First-principles data

Task: estimate the DFT-PBE result for As at the Te position (As_Te) in rhombohedral KBiTe2 in R-3m (under -0.8% of biaxial strain in the (0001) plane, 1 in 14).
Answer: substitution energy 1.65 eV

Q: What does DFT (LDA) give for rhombohedral CoIrNi2Si8 in R-3m (remark: doubtful: it includes the strain energy of another functional's geometry)?
A: The formation energy is -0.53 eV/atom.

Q: What does DFT-PBE give for a (11-20) film of HfSn (about 8 Å thick, with Li for the outermost Hf)?
A: The work function φ is 3.52 eV.

Task: estimate the DFT-PBEsol result for a neutral N vacancy defect (Vac_N) (site 1 of 2) in trigonal TaNbN in P31m (27-atom cell, from the pure elements).
Answer: formation enthalpy 3.73 eV

Task: estimate the PET-MAD-S 1.6 (machine-learned potential) result for a free-standing 2D crystal of rhombohedral HgSiCSe in R3m (1 layer) (remark: doubtful: it includes the strain energy of another functional's geometry).
Answer: formation energy 0.73 eV/atom

Q: What does optB88-vdW give for a neutral S vacancy defect (Vac_S) in hexagonal MoSSe in P-6m2 (24-atom cell, from the pure elements) (remark: doubtful: it includes the strain energy of another functional's geometry)?
A: The formation enthalpy is 3.33 eV.

Task: estimate the MS2 result for CaC2-type BaO2(001) surface (3.5 Å film).
Answer: ionization energy 4.44 eV

Q: What does DFT-PBEsol give for a neutral As vacancy in InGaNAs in P3m1 (36-atom cell)?
A: The average DOS within approximately ±0.4 eV of the Fermi level is 0.107 states/eV per atom.